DD-r²SCAN gives osmium replacing zinc in ZnO (total magnetization (μB): 2 for q = +2, 3 for q = +1, metastable minimum for q = +2) (remark: the spin is unsure) a generalised configuration coordinate offset ΔQ between the +2 and +1 charge states of 4.65 amu^½ Å and a largest shift in atomic position between the relaxed +2 and +1 charge states of 0.25 angstrom.

rev-vdW-DF2 gives the band of the O-H stretch of hydrogen-bonded OH bonded to Si (one mode per cell) at the reacting site after the step O-H* + SiMe3(NMe2) → O-SiMe3* + HNMe2 on OH/NH-terminated β-Si₃N₄(0001) (6.0 OH nm⁻², 6.0 NH nm⁻²) (in-plane cell area of 1.5 nm²) (remark: such values missed their lab check in r2SCAN+rVV10; the product may have lower forms) a harmonic frequency of 3345 cm⁻¹.

r²SCAN+rVV10 predicts that perovskite SrTiO3 with 2 Ba for Sr and 2 Zr for Ti in 8 formula units (one quasi-random cell, stress-free, space group Cc) (remark: not checked against measurements) has an avg. bond distance for Ba of 2.828 angstrom, a length of the shortest bond to any barium atom of 2.690 angstrom, an effective coordination number (ECoN) of Ba of 11.2, a maximum displacement d_max of Ba from its ideal site of 0.12 angstrom, an avg. bond distance for Sr of 2.737 angstrom and a length of the shortest bond to any strontium atom of 2.525 angstrom.

RPBE gives ZrC (space group Fm3̄m) (pure shear stress on the (111) plane in the [112̄] direction) (remark: past the first instability in r2SCAN) a true (Cauchy) shear stress when sheared by 17.5% of 27.6 GPa, a true (Cauchy) shear stress when sheared by 21% of 31.9 GPa, a true (Cauchy) shear stress when sheared by 24.5% of 35.7 GPa, a true (Cauchy) shear stress when sheared by 28% of 38.8 GPa, a true (Cauchy) shear stress when sheared by 31.5% of 41.4 GPa and a true (Cauchy) shear stress when sheared by 35% of 43.0 GPa.